First-principles data

| formula | system | theory | remark | result |
|---|---|---|---|---|
| surface reaction CHC(O)NC_ads → CNCO_ads + CH_ads over Ru(10-15) | - | harmonic transition-state theory on r2SCAN+rVV10//rev-vdW-DF2 | the same calculation in rev-vdW-DF2 missed its lab check on barriers | log10 of the forward rate constant in s⁻¹ (200 °C) 5.6; log10 of the forward rate constant in s⁻¹ (300 °C) 6.9; log10 of the forward rate constant in s⁻¹ (400 °C) 7.8; log10 of the backward rate constant in s⁻¹ (300 °C, per site at unit coverages) 1.5 |
| the gas-phase dissociation SiMe2Et⁻ → SiMeEt + CH3⁻ | - | ωB97M-V//ωB97X-D3(BJ) | not checked against measurements | dissociation energy at 0 K 3.49 eV |
| asymmetric 54.0° grain boundary (-2 -11 8)/(-4 -1 2) (Σ63) in fluorite CoSi2 | - | r²SCAN | may depend on the cell's size | radius of the largest interstitial hole, to the nearest nucleus 2.36 Å |
| gas-phase dissociative electron attachment e⁻ + AlMe2(NEtMe) → AlMe2⁻ + NEtMe | - | r2SCAN-D4//ωB97X-D3(BJ) | not checked against measurements | thermochemical threshold energy at 0 K 3.02 eV |
| amorphous InGaZnO$_{4}$ generated with a cooling rate of 3 K/ps | In atom (neighbours O at 2.08, 2.11, 2.17, 2.18, 2.33 and 2.51 Å; nearest metal Ga at 3.18 Å; 3.87 Å from the defect) at interstitial H (charge 0; as H on metal; nearest metals Zn at 1.7 Å, Zn at 1.8 Å, Ga at 2.9 Å, Zn at 3.4 Å and Zn at 3.5 Å) | r²SCAN | a learned potential made the glass; this form is never the stable one in HSE06 | net s spin on the atom (in its PAW sphere) -0.003 electrons; net p spin on the atom (in its PAW sphere) -0.002 electrons; net d spin on the atom (in its PAW sphere) 0.001 electrons |
| (0001) surface of β-Si$_{3}$N$_{4}$ with 6.0 OH and 6.0 NH groups per square nanometre | HfI4 adsorbed, at a gas pressure of 10 Pa, in a 1.50 nm² simulation cell | transition-state theory on rev-vdW-DF2//r2SCAN+rVV10 | not checked against measurements; includes a surface proton's move; the slab has a lower form | log10 of the equilibrium fractional coverage by the intact molecule, ignoring reactions (250 °C) -3.2 |
| HI adsorbed on Si-terminated hexagonal MoSi2(10-11) | - | detailed balance with unit sticking on rev-vdW-DF2 | this method missed its lab check on binding energies; some starts fell apart, so it may be short-lived | log10 of the desorption rate constant in s⁻¹ (200 °C) 11.5; log10 of the desorption rate constant in s⁻¹ (300 °C) 11.9; log10 of the desorption rate constant in s⁻¹ (400 °C) 12.3 |
| H$_{2}$S* on diamond(100)-2×1 with singly H-terminated dimer atoms | undissociated, 0.99 molecules/nm² | CCSD(T)-corrected RPA+rSE//r2SCAN+rVV10 | not checked against measurements | adsorption energy (negative if bound) -0.15 eV |